[PBEsol+U] ilmenite-type zinc metagermanate (remark: doubtful: it includes the strain energy of another functional's geometry): E − E(R3c) = -63.60 meV/atom
[DFT (PBE)] sodium metaniobate (space group #221): E − E(R3c) = 24.33 meV/atom
[PET-MAD-S 1.6 (machine-learned potential)] lithium metatantalate (space group #127): E − E(R3c) = 108.5 meV/atom
[MACE-MPA-0+D3(BJ) (machine-learned potential)] BiAlO3 (space group #99): E − E(R3c) = 0.500 meV/atom